- H₂HgNCl (No. 51), -0.5% uniaxial strain along [010]: r2SCAN+rVV10 volume per atom 15.0 Å³/atom
- Na2Te (P4/nmm): LDA calculated band gap 1.61 eV